NbIr (Pmma), r2SCAN structure, axes b < c < a / r2SCAN+SOC / Sharvin conductance per unit area through the (111) plane: 0.971 ×10¹⁵ S/m²